* an O vacancy with added H near the interface of SiO2 on the polar faces of 4H-SiC, 2.6 Å into the amorphous SiO2 from interface 1, the Si face, (0001), of 4H-SiC against SiO2: DFT-HSE06 (remark: one site in one model; the passivant doesn't stay bonded at the defect; not checked against measurements) detachment energy of hydrogen as a free atom, with the charge state staying at 0 2.23 eV, binding energy relative to an isolated H atom (positive if bound) with the Fermi level at the 4H-SiC valence band maximum 2.38 eV, energy cost of removing the bound H as a free atom with EF at mid-gap of 4H-SiC 2.23 eV, Eb vs. free H atom (EF = Ec of 4H-SiC, > 0 if bound) 2.85 eV
* C_O-H complex near the a-SiO₂/a-InGaZnO₄ interface, 1.2 Å into the a-SiO₂ from interface 1: HISS (remark: one site in one model; includes a wider rearrangement of the stack; an unsure charge correction; the passivant doesn't stay bonded at the defect; the defect moves or rebonds away from this site; not checked against measurements) detachment energy of hydrogen as a free atom, with the charge state staying at +4 1.96 eV
* C_O-H complex near the a-HfO₂/a-In₃GaZn₂O₈ interface, 2.5 Å into the a-In₃GaZn₂O₈ from interface 1: DFT-HSE06 (remark: one site in one model; includes a wider rearrangement of the stack; not checked against measurements) detachment energy of hydrogen as a free atom, with the charge state staying at +1 2.92 eV, detachment energy of hydrogen as a free atom, with the charge state staying at 0 2.89 eV